Simulation summary

| crystal | space group | case | method | result |
|---|---|---|---|---|
| Hf2 K1 Nb2 O12 Sr3 | No. 115 | - | r2SCAN, from the Fermi surface | mean intraband plasma frequency 2.52 eV |
| M-LiTa₃O₈ | - | - | HSE06 | calculated E_gap 5.0 eV |
| GeSiO4 | I-4 | - | r2SCAN0 | E_f -2.4 eV/atom |
| BeSnP2 | I-42d | temperature: 300 | Boltzmann equation in r2SCAN | average κ_L (r2SCAN, 300 K) 35.7 W/mK; smallest principal value of the lattice thermal conductivity tensor at 300 K from the Boltzmann transport equation with r²SCAN 33.20 W/mK; ratio of maximum to minimum directional lattice thermal conductivity at 300 K from the Boltzmann transport equation with the r2SCAN functional 1.11; r2SCAN Boltzmann-equation mean phonon linewidth relative to frequency at 300 K 0.28 %; wave-like tunneling fraction of the lattice thermal conductivity at 300 K from the Boltzmann transport equation with r2SCAN 0.40 % |
| Ga2 Sc1 | No. 63 | - | BEEF-vdW | net magnetization 0.0 μB per atom |
| Al1 Au1 Sn1 Te4 | No. 10 | - | HSE06+D3 | net magnetization 0.0 μB per atom |
| CoNiBe2 | P4/mmm | - | r2SCAN | electrical resistivity due to phonon scattering at 300 K in the direction of highest conductivity (r²SCAN plus any spin-orbit coupling correction) 4.51 uOhm cm |
| Cs2PtIr2Te6 | P-31m | temperature: 300, bands: hse06, carriers: holes, doping: 19 | strained cells' stresses (r2SCAN+rVV10) | longitudinal (P-wave) modulus fed into AMSET 70 GPa |
| Cs4Cd2GeSiTe8 | Cc | - | r2SCAN+rVV10 | net magnetization 0.0 μB per atom |
| Ag6 Cu2 Si2 Zn3 | No. 217 | - | first-order quasi-harmonic phonons in HSE06 (with r2SCAN's k-mesh correction) | fraction of the positive contribution to thermal expansion canceled by modes with negative Grüneisen parameters at 300 K (HSE06) 0.00 % |
| ZrW2N4 | Pnnm | (110) surface | r2SCAN | specific surface energy 2.4 J m-2 |
| Ag1 Al1 Be2 Mg1 Te5 | No. 1 | - | r2SCAN+rVV10 | modulus of elasticity 59 GPa |